With transition-state theory on r2SCAN+rVV10, we obtain for bis(hexafluoroacetylacetonato)copper adsorbed on a full inhibitor layer of (dimethylamino)trimethylsilane (bound by SiMe3(NMe2) → SiC5H14N* + ½ H2; 1.9 per nm²), less one molecule per cell, on bare Ru(0001) (1.57 nm² cell) (remark: not checked against measurements; with estimated vibrations) an Arrhenius parameter Ea of molecular desorption at 250 °C of 3.76 eV, a base-10 logarithm of the Arrhenius A factor for non-dissociative desorption in s⁻¹ at 250 °C of 21.3, a log10 of the molecular desorption rate constant in s⁻¹ at 150 °C of -23.5, a log10 of the molecular desorption rate constant in s⁻¹ at 250 °C of -14.9 and a log10 of the molecular desorption rate constant in s⁻¹ at 350 °C of -9.1.
With optB88-vdW//r2SCAN+rVV10, we obtain for the reaction HfCl4 → HfCl3* + Cl* at a full inhibitor layer of imidazole (bound by imidazole → C3H3N2* + ½ H2; 6.1 per nm²), less one molecule per cell, on clean W(110) surface (simulation cell cross-section 1.48 nm²) (remark: not checked against measurements; an unconfirmed saddle; the inhibitors move aside, over an unknown barrier) an energy of the transition state with respect to the separated reactants of -0.99 eV, a transition-state energy relative to the adsorbed state of 0.28 eV and an inhibitor-induced shift in transition-state energy (inhibited minus uninhibited surface, each at its best site) of 1.45 eV.
Calculations on the reaction AlCl3 → AlCl3* (between the inhibitors) at a full inhibitor layer of butanethiol (bound by BuSH → C4H9S* + ½ H2; 5.9 per nm²), less one molecule per cell, on clean Mo(110) surface (simulation cell cross-section 1.54 nm²) with optB88-vdW//r2SCAN+rVV10 (remark: not checked against measurements; the top may be a constrained point on the way into the layer) yield an energy of the transition state with respect to the separated reactants of -0.13 eV and a transition-state energy relative to the adsorbed state of 0.54 eV.
With optB88-vdW//r2SCAN+rVV10, we obtain for the reaction C2H3O2* + H2O → AcOH + OH* at a full inhibitor layer of acetic acid (bound by AcOH → C2H3O2* + ½ H2; 7.2 per nm²) on bare Pt(111) (1.67 nm² cell) (remark: r2SCAN+rVV10 missed its lab check on layers' densities and losses) a ΔE_rxn (separated reactants → adsorbed products) of -0.30 eV, an energy of the separated products relative to the separated reactants of 0.86 eV and a gaseous product desorption energy of 1.16 eV.
With transition-state theory on r2SCAN+rVV10, we obtain for tetraisopropoxohafnium adsorbed on a full inhibitor layer of acetic acid (bound by AcOH → C2H3O2* + ½ H2; 6.7 per nm²) on clean Cu(111) surface (simulation cell cross-section 1.48 nm²) (remark: not checked against measurements; with estimated vibrations) an Arrhenius parameter Ea of molecular desorption at 250 °C of 0.71 eV, a base-10 logarithm of the Arrhenius A factor for non-dissociative desorption in s⁻¹ at 250 °C of 19.9, a log10 of the molecular desorption rate constant in s⁻¹ at 150 °C of 11.4 and a log10 of the molecular desorption rate constant in s⁻¹ at 250 °C of 13.0.
Calculations on the initial uptake of tricarbonyl(trimethylenemethane)ruthenium with no inhibitor on Ge(100)-(2×1), with one H on each dimer atom versus amorphous SiO2 with 4.1 OH per nm² (precursor at 10 Pa) with transition-state theory on r2SCAN+rVV10 (no better than guessing on published processes) (remark: this method missed its lab check on sticking probabilities; first steps on ideal surfaces, not a film's selectivity; one patch of a glass that a learned potential made; the reference surface relaxed to a lower form; the slab has a lower form; this approach missed its lab check on selectivity) yield a log₁₀[r_uptake(H-terminated Ge)/r_uptake(SiO2)] at 150 °C of -8.9.
Calculations on the reaction MoO2Cl2 → MoO2Cl* + Cl* at a full inhibitor layer of benzaldehyde (bound by benzaldehyde → benzaldehyde*; 2.2 per nm²) on bare (100) face of TiN (simulation cell cross-section 1.78 nm²) with optB88-vdW//r2SCAN+rVV10 (remark: not checked against measurements; its electronic state is in doubt; other bonds change too; the inhibitors move aside, over an unknown barrier) yield a ΔE_rxn (separated reactants → adsorbed products) of -3.47 eV.
Calculations on the reaction Mo(cht)(CO)2* + H2 → MoH(cht)(CO)2* + H* (with that H on an atom that held the fragment) on amorphous MoO3 with 4.1 OH per nm² (a model of molybdenum's native oxide), carrying the product of Mo(cht)(CO)3 → Mo(cht)(CO)2* + CO (simulation cell cross-section 1.46 nm²) with r2SCAN+rVV10 (remark: not checked against measurements; a higher saddle may lie on the way; a lower path may exist; a spin crossing wasn't calculated; one patch of a glass that a learned potential made; the adsorbed and transition states count from slightly different forms of the surface; the precursor's own reaction is doubtful; the reference surface relaxed to a lower form; the surface rearranged as it relaxed) yield a transition-state energy relative to the adsorbed state of 1.93 eV.
With transition-state theory on r2SCAN+rVV10, we obtain for the reaction Ru(dmpd)* + H2 → RuH(dmpd)* + H* (with that H on an atom that held the fragment) on methylated amorphous SiO2 (a model of SiOCH), with 2.8 Si-CH3 and 1.4 OH per nm², carrying the product of O-H* + Ru(dmpd)2 → O-Ru(dmpd)* + Hdmpd (1.45 nm² cell, gas at 10 Pa) (remark: not checked against measurements; one patch of a glass that a learned potential made; the precursor's own reaction is doubtful; the slab may have a lower form) a lg(A/s⁻¹) for the forward reaction of the adsorbed reactant, T = 250 °C of 12.9 and a common logarithm of the forward reaction rate coefficient (per second, from the adsorbed state) at 250 °C of 3.7.
With HSE06-D3(BJ)//r2SCAN+rVV10, we obtain for the reaction Cl* + MoO2Cl2 → MoO2Cl3* (bound by one of its O in the place of that Cl) on chlorinated (-111) surface of monoclinic HfO2 with terminal and bridging Cl coverages of 2.3 and 6.9 nm⁻², respectively (simulation cell cross-section 1.31 nm²) (remark: r2SCAN+rVV10 missed its lab check on barriers; includes the strain of a crowded layer) a transition-state energy relative to the adsorbed state of 0.61 eV and an energy of the transition state with respect to the separated reactants of -0.05 eV.
With optB88-vdW//r2SCAN+rVV10, we obtain for the reaction CCTBA → Co2(CO)5(C6H10)* + CO (CCTBA = dicobalt hexacarbonyl tert-butylacetylene) on amorphous Si3N4 with surface densities of 4.3 NH2 and 4.3 NH per nm² (simulation cell cross-section 1.16 nm²) (remark: r2SCAN+rVV10 missed its lab check on barriers; its edge-sharing tetrahedra may be unusually reactive; one patch of a glass that a learned potential made; the reference surface relaxed to a lower form; the slab has a lower form) an energy of the transition state with respect to the separated reactants of 0.13 eV.
Calculations on the reaction O-H* + MoF6 → O-MoF5* + HF (with that O pulled off the surface in the product's settled form) on amorphous InGaZnO4 surface with an OH density of 6.9 nm⁻² (1.16 nm² supercell, gas pressure 10 Pa) with transition-state theory on rev-vdW-DF2//r2SCAN+rVV10 (remark: this method missed its lab check on sticking probabilities; a lower, reacted state exists; includes a rearrangement of the surface; one patch of a glass that a learned potential made; other bonds change too; the slab has a lower form; with estimated vibrations) yield a log10 of the net turnover frequency in s⁻¹ at 150 °C, neglecting competing reactions of 1.9, a log10 of the net turnover frequency in s⁻¹ at 250 °C, neglecting competing reactions of 3.9, a log10 of the net turnover frequency in s⁻¹ at 350 °C, neglecting competing reactions of 4.1 and a log10 of the net turnover frequency in s⁻¹ at 450 °C, neglecting competing reactions of 4.1.